Calculated properties

Within r²SCAN, a Ga atom (bonded to 4 O; 2.93 Å from the defect) at an O vacancy holding two H (charge 0; as two H on metals; the missing O was bonded to 3 Ga; nearest metals Ga at 1.6 Å, Ga at 2.1 Å, Ga at 2.8 Å, Ga at 2.9 Å and Zn at 3.3 Å) in amorphous InGaZnO4 (cooled at 3 K/ps) (remark: such values missed their lab check; a learned potential made the glass; includes a lasting rearrangement of the glass) is found to have a ⁷¹Ga NMR quadrupolar coupling parameter C_Q of 18.2 MHz and a η (EFG) of 0.71.
A Ga atom (bonded to 5 O; 3.31 Å from the defect) at interstitial H (charge +1; as a hydroxyl; nearest metals Ga at 2.4 Å, Ga at 2.5 Å, Ga at 3.0 Å, Ga at 3.3 Å and Ga at 3.4 Å) in am-Ga2O3 was studied in HSE06 on r2SCAN geometries (remark: such values missed their lab check; a learned potential made the glass), where its ⁷¹Ga NMR quadrupolar coupling parameter C_Q equals 17.9 MHz.